Computed values

- amorphous SiO2 surface with 4.1 fluorine atoms per square nanometer, etch step (*O)3SiF + HF(g) + H2O(g) → (*O)2SiF2 + *OH + H2O(g) (HF breaking the Si-O back bond, with H2O as the proton's relay), cleavage of the 1.64 Å bond of the Si initially coordinated by F at 1.56 Å and O at 1.61, 1.62 and 1.64 Å, cell area 1.45 nm²: HSE06-D3(BJ)//r2SCAN+rVV10 with a ωB97M-V cluster correction (remark: r2SCAN+rVV10 missed its lab check on barriers; one patch of a glass that a learned potential made; one site of one small amorphous model; the surface is metastable, as it has a lower form) energy barrier from the adsorbed reactants to the transition state 0.95 eV, TS energy relative to isolated reactants 0.01 eV, ΔE‡_rev (adsorbed products → TS) 1.76 eV
- (110) surface of silicon with every outermost atom terminated by a single fluorine atom, etch step (*Si)(*SiF)2SiF + H2O(g) → (*Si)(*SiF)2Si(OH) + HF(g) (H2O replacing F), A_cell = 1.25 nm²: HSE06-D3(BJ)//r2SCAN+rVV10 with a CCSD(T) cluster correction (remark: r2SCAN+rVV10 missed its lab check on barriers) energy barrier from the adsorbed reactants to the transition state 1.33 eV, TS energy relative to isolated reactants 1.02 eV, ΔE‡_rev (adsorbed products → TS) 0.50 eV
- mono-H-terminated Ge(111), one H per top-layer Ge, etch step (*Ge)GeI3 + I(g) → *Ge• + GeI4(g) (I• breaking the last Ge-Ge back bond), 1.25 nm² slab cell: r2SCAN+rVV10 (remark: this method missed its lab check on barriers; a barrierless path may exist; other bonds change too; semilocal DFT tends to lower or remove radicals' barriers) intrinsic activation energy (relative to the adsorbed reactant) 0.81 eV, maximum energy climb along the path through desorption, from any state to a later one 0.81 eV
- β-Si3N4(0001) slab with 6.0 NH2 and 6.0 NH surface sites per nm², reaction Si-N-H* + TaCl5 → Si-N-TaCl4* + HCl (next cycle's ligand exchange; following N-H* + SiCl4 → N-SiCl3* + HCl and then N-SiCl3* + NH3 → N-SiCl2(NH2)* + HCl and then N-SiCl2(NH2)* + NH3 → N-SiCl(NH2)2* + HCl and then N-SiCl(NH2)2* + NH3 → N-Si(NH2)3* + HCl; the grafted Si is bonded to one NH of the surface), A_cell = 1.50 nm²: rev-vdW-DF2//r2SCAN+rVV10 (remark: r2SCAN+rVV10 missed its lab check on barriers; a higher saddle may lie on the way) E_a (from the adsorbed state) 1.00 eV, TS energy relative to isolated reactants -0.68 eV, reverse barrier from an intermediate 0.41 eV, largest energy rise from any state to any later state along the reaction coordinate, including product desorption 1.10 eV